Computed values

NbReSi4 (No. 12) | GGA-PBE | formation energy -0.4 eV per atom
Ti3Mo3C5 (No. 8) | GGA-PBE | formation energy -0.6 eV per atom